α-cristobalite SiO2(101) at a hydroxyl coverage of 4.9 nm⁻² (one OH per silanol Si), reaction Y-O-H* + TiCl4 → Y-O-TiCl3* + HCl (next cycle's ligand exchange; following O-H* + YCp3 → O-Y(C5H5)2* + CpH and then O-Y(C5H5)2* + H2O → O-Y(C5H5)(OH)* + CpH and then O-Y(C5H5)(OH)* + H2O → O-Y(OH)2* + CpH; the grafted Y is bonded to three O and one OH of the surface), 1.63 nm² surface cell by r²SCAN+rVV10 (remark: a surface group had already gained or lost an atom, unlike in the equation; the starting fragment isn't quite the equation's) → ZPE contribution to E_a (from the adsorbed state) -0.12 eV, zero-point energy correction to the transition-state energy relative to the separated reactants -0.06 eV, vibrational zero-point contribution to the adsorption energy ΔE_ads in the pre-reaction complex 0.06 eV, zero-point energy correction to the reaction energy (separated reactants to separated products) -0.07 eV
(2×1) phase of H-covered Ge(001), reaction H* + H* → H2(g) (recombinative desorption) at facing atoms of two dimer rows (Ge-H and Ge-H), surface cell area 2.56 nm² by r²SCAN+rVV10 → ZPE correction to the barrier -0.15 eV, ΔZPE of reaction (to separated products) -0.13 eV
bare GaAs(110), etch step *Ga + *AsH2 + HBr(g) → *Ga-Br + AsH3(g) (HBr turning AsH2 into AsH3; once the site has reacted with 2 HBr), 1.35 nm² cell by r²SCAN+rVV10 → zero-point vibrational energy (ZPVE) correction to the barrier height from the adsorbed state -0.03 eV, ZPE correction to the transition-state energy relative to the separated reactants -0.01 eV, ZPE(adsorbed reactant state) − ZPE(separated reactants) 0.02 eV, zero-point energy correction to the reaction energy from separated reactants to separated products 0.02 eV
Si(100)-(2×1), with one Cl on each dimer atom, etch step (*Si)2(*SiCl)SnCl → the surface without it + SnCl2(g) (SnCl2 leaving, with its neighbour's Cl; Sn in place of the reacting Si atom), 1.18 nm² cell by r²SCAN+rVV10 (remark: a structure isn't fully relaxed; the saddle may be that of another motion) → ΔZPE for the barrier (transition state minus initial state) -0.11 eV
Ge-capped Si(001)-(2×1) surface, otherwise clean, reaction SbH* → Sb* + H* (decomposition of an adsorbed fragment; the group's H moves to a surface Ge atom that is two bonds from its site) bridging the two atoms of one dimer (Ge and Ge), 2.36 nm² surface cell by r²SCAN+rVV10 → zero-point energy correction to the activation energy -0.04 eV
hydroxylated α-Al2O3(0001) with 15.3 bridging OH/nm², reaction O-H* + VO(OiPr)3 → O-VO(OiPr)2* + iPrOH (first ligand exchange), surface cell area 1.37 nm² by r²SCAN+rVV10 → ZPE(TS) − ZPE(adsorbed state) -0.09 eV, zero-point energy correction to the transition-state energy relative to the separated reactants -0.10 eV, change in the pre-reaction adsorption energy on including ZPE 0.00 eV, zero-point energy correction to the reaction energy from the separated reactants to the separated products -0.01 eV
β-Si3N4(0001) surface with 6.0 NH2/nm² and 6.0 NH/nm², reaction N-H* + LaCp3 → N-La(C5H5)2* + CpH (first ligand exchange), 1.50 nm² surface cell by r²SCAN+rVV10 → ZPE contribution to E_a (from the adsorbed state) -0.17 eV, zero-point energy correction to the transition-state energy relative to the separated reactants -0.14 eV, vibrational zero-point contribution to the adsorption energy ΔE_ads in the pre-reaction complex 0.03 eV, zero-point energy correction to the reaction energy (separated reactants to separated products) -0.06 eV